Calculated properties

With optB88-vdW//rev-vdW-DF2, we obtain for the surface reaction OH(ads) → H(ads) + O(ads) on Cu(111) (remark: the same calculation in rev-vdW-DF2 missed its lab check) an activation barrier from the adsorbed reactant of 1.68 eV. Calculations on CH2(ads) → CH(ads) + H(ads) on CoSi2(111) (Si termination, Si precoverage 16.1 nm⁻²) (supercell area of 1.12 nm²) with optB88-vdW//rev-vdW-DF2 (remark: the same calculation in rev-vdW-DF2 missed its lab check on clean surfaces' barriers) yield an activation barrier from the adsorbed reactant of 1.72 eV, a reverse activation barrier from the separately adsorbed products of 1.10 eV and an energy of the transition state less that on the clean surface, both relative to the gas of 0.64 eV.